[PET-OMat-S (machine-learned potential)] Hf2VTa6C6 [Immm, no. 71]: bulk modulus = 219 GPa
[DFT-r2SCAN] dizirconium silicide [P-62m, no. 189]: bulk modulus = 130 GPa
[DFT-r2SCAN] WTaMoRu5 [Cm, no. 8]: bulk modulus = 294 GPa
[DFT-PBEsol] MgCdSeTe [I2_12_12_1, no. 24]: bulk modulus = 43 GPa
[DFT-r2SCAN] YInIr2O7 [Imma, no. 74]: bulk modulus = 218 GPa
[PET-MAD-S 1.6 (machine-learned potential)] AgCd2AlS4 [I-42m]: bulk modulus = 62 GPa
[PET-OMAD-S (machine-learned potential)] BaSrCd3Hg [R3m, no. 160]: bulk modulus = 34 GPa
[DFT-PBEsol] CaNi4Sn6 [I-42m]: bulk modulus = 93 GPa
[MACE-MPA-0 (machine-learned potential)] Ag3Cu [R-3m, no. 166]: bulk modulus = 90 GPa
[DFT-r2SCAN] HfTi3Mn3Ir [Pmmm] (remark: doubtful): bulk modulus = 155 GPa
[MACE-MPA-0 (machine-learned potential)] La2Fe2Al2C [C2/m, no. 12] (remark: doubtful: it relaxed to a cell whose proportions differ from the given one's by over 8%): bulk modulus = 69 GPa
[SevenNet-0 (machine-learned potential)] Co4Cu [R-3m, no. 166]: bulk modulus = 218 GPa
[PET-OMat-S (machine-learned potential)] Zn3Cd3S4Se2 [P1, no. 1]: bulk modulus = 55 GPa
[DFT-PBEsol] V2MoFe [Fm-3m, no. 225]: bulk modulus = 249 GPa
[DFT-PBEsol] Ca2AlBiO6 [P2_1/c, no. 14]: bulk modulus = 152 GPa
[MACE-MPA-0 (machine-learned potential)] Zr2V2Cu3AgGa8 [Fmm2, no. 42]: bulk modulus = 101 GPa
[DFT-PBEsol] Ti2Pt6Cu3Ag [Cm]: bulk modulus = 223 GPa
[HISS] calcium peroxide [Immm, no. 71]: bulk modulus = 104 GPa
[MACE-MPA-0 (machine-learned potential)] FeCo4Pd5PtCu [Pm, no. 6]: bulk modulus = 178 GPa
[PET-OMat-S (machine-learned potential)] Pd2AgSn2 [P-3m1, no. 164]: bulk modulus = 92 GPa
[DFT-PBEsol] Ni6SiGe [Fm-3m, no. 225]: bulk modulus = 228 GPa
[DFT-PBEsol] Ti3MoNi2 [P4/mmm]: bulk modulus = 173 GPa
[DFT-PBEsol] CsCrSe2 [R3m, no. 160]: bulk modulus = 48 GPa
[HISS+SOC] Cs3RbAg2Bi2 [Pm]: bulk modulus = 13 GPa